Computed values

| Formula | Symmetry | Functional | Result | expt. |
|---|---|---|---|---|
| Mo | - | DFT-PBEsol | N(E) within ~0.4 eV of EF 0.650 states/eV per atom; GH 125.5 GPa; E_VRH 327.5 GPa; C11 492.2 GPa; C12 174.1 GPa; C44 107.0 GPa | shear modulus 117 GPa (297 K), Young's modulus 324 GPa (wire), C11 463.7 GPa (bcc, 298 K), C12 176 GPa (single crystal, 293 K, ultrasonic), C44 109 GPa (bcc, single crystal, 300 K) |
| tetragonal Zr2Ir | #140 | DFT-r2SCAN | N(E) within ~0.4 eV of EF 0.980 states/eV per atom | - |
| hexagonal TaAl5 | #182 | LDA (VWN) | N(E) within ~0.4 eV of EF 0.534 states/eV per atom | - |
| hcp Li | P63/mmc | PW91 | N(E) within ~0.4 eV of EF 0.480 states/eV per atom | - |
| rock-salt HfC | Fm-3m | optB88-vdW | N(E) within ~0.4 eV of EF 0.142 states/eV per atom | - |
| LaLuS2 | P4/mmm | r2SCAN+rVV10 | N(E) within ~0.4 eV of EF 0.472 states/eV per atom | - |
| AlB2-type YB2 | P6/mmm | WC | N(E) within ~0.4 eV of EF 0.339 states/eV per atom | - |
| D022 NbAl3 | #139 | vdW-DF-cx | N(E) within ~0.4 eV of EF 0.157 states/eV per atom | - |